We ran MACE-MPA-0 (machine-learned potential) on MgCo₄Zn₃ in #123 (remark: doubtful: it relaxed to a cell whose proportions differ from the given one's by over 8%) and found that its lowest Γ-point phonon frequency excluding acoustic modes (imaginary reported as negative) is -34.44 1/cm. We ran PET-OMat-S (machine-learned potential) on CrCoFe₆Pt₂Ni₆ in #8 and found that its lowest Γ-point phonon frequency excluding acoustic modes (imaginary reported as negative) is 99.68 1/cm. We ran SevenNet-0+D3(BJ) (machine-learned potential) on Ca₃Ga₂O₆ in #167 and found that its lowest Γ-point phonon frequency excluding acoustic modes (imaginary reported as negative) is 48.67 1/cm. When PdNiIn₄ in #123 is calculated with PBEsol, the lowest Γ-point phonon frequency excluding acoustic modes (imaginary reported as negative) is 81.82 1/cm. We ran PET-OMat-S (machine-learned potential) on Cs₂PbCl₄ in #12 and found that its lowest Γ-point phonon frequency excluding acoustic modes (imaginary reported as negative) is 32.16 1/cm. We ran PBEsol on Zn₂MgSi₂O₇ in #113 and found that its lowest Γ-point phonon frequency excluding acoustic modes (imaginary reported as negative) is -183.4 1/cm, its ⟨ε∞⟩ is 3.333, its directionally averaged long-wavelength refractive index is 1.826 and its optical anisotropy Δn (ne − no) is -0.009. When RbKZnS in F-43m is calculated with PBEsol, the lowest Γ-point phonon frequency excluding acoustic modes (imaginary reported as negative) is 62.60 1/cm. We ran SevenNet-0 (machine-learned potential) on WZnSi₂ in #119 and found that its lowest Γ-point phonon frequency excluding acoustic modes (imaginary reported as negative) is 43.27 1/cm. We ran HSE06 on Li₃AcAs₂ in #164 and found that its lowest Γ-point phonon frequency excluding acoustic modes (imaginary reported as negative) is 93.70 1/cm. We ran PBEsol on Sb₂S₂Te in #139 and found that its lowest Γ-point phonon frequency excluding acoustic modes (imaginary reported as negative) is -63.30 1/cm, its reflectance R at λ = 589 nm is 65.88 %, its n(589 nm) is 4.909, its extinction coefficient k at 589 nm is 4.758, its n(193 nm) is 1.225 and its extinction coefficient k at 193 nm is 1.761. When Ni₇Ge in #187 is calculated with HSE06 (remark: doubtful: the run may have ended in a false, metastable or unconverged electronic or spin state), the lowest Γ-point phonon frequency excluding acoustic modes (imaginary reported as negative) is -431.4 1/cm. We ran PET-MAD-S 1.6 (machine-learned potential) on RbLiAg₂Te₂ in #164 and found that its lowest Γ-point phonon frequency excluding acoustic modes (imaginary reported as negative) is 16.36 1/cm. When CuIn₂PSe₂ in #119 is calculated with LDA, the lowest Γ-point phonon frequency excluding acoustic modes (imaginary reported as negative) is 48.96 1/cm. We ran HSE06 on Ti₂V₃Mo in #166 and found that its lowest Γ-point phonon frequency excluding acoustic modes (imaginary reported as negative) is 155.3 1/cm. When Fe₆GaCd in #123 is calculated with PBEsol, the lowest Γ-point phonon frequency excluding acoustic modes (imaginary reported as negative) is 123.9 1/cm. When HfSiO₄ in #65 is calculated with PBEsol, the lowest Γ-point phonon frequency excluding acoustic modes (imaginary reported as negative) is 141.8 1/cm, the ⟨ε∞⟩ is 4.319 and the directionally averaged long-wavelength refractive index is 2.078. Experimentally, HfSiO4 (phase not stated) has an electronic permittivity of 3.8. When FePtPd₃Ni₃ in #25 is calculated with SevenNet-0 (machine-learned potential), the lowest Γ-point phonon frequency excluding acoustic modes (imaginary reported as negative) is 72.75 1/cm. We ran PBEsol on In₃ScO₆ in #148 and found that its lowest Γ-point phonon frequency excluding acoustic modes (imaginary reported as negative) is 89.75 1/cm, its ⟨ε∞⟩ is 4.796, its directionally averaged long-wavelength refractive index is 2.190 and its optical anisotropy Δn (ne − no) is -0.036. We ran PBEsol on MgPbHg₂Te₄ in #121 and found that its lowest Γ-point phonon frequency excluding acoustic modes (imaginary reported as negative) is 14.76 1/cm. We ran EAM (force field) on Fe₂PtNi₉ in #123 and found that its lowest Γ-point phonon frequency excluding acoustic modes (imaginary reported as negative) is 91.67 1/cm. We ran SevenNet-l3i5 (machine-learned potential) on NiCu₂In₃ in #156 and found that its lowest Γ-point phonon frequency excluding acoustic modes (imaginary reported as negative) is 27.48 1/cm. When Mn5Fe in Amm2 is calculated with MEAM (force field), the lowest Γ-point phonon frequency excluding acoustic modes (imaginary reported as negative) is 76.39 1/cm. We ran PET-OMat-S (machine-learned potential) on Ca₃Y₂MoO₉ in #164 and found that its lowest Γ-point phonon frequency excluding acoustic modes (imaginary reported as negative) is -173.3 1/cm. When Ca₄SiGe₃ in #8 is calculated with PBEsol, the lowest Γ-point phonon frequency excluding acoustic modes (imaginary reported as negative) is 94.23 1/cm.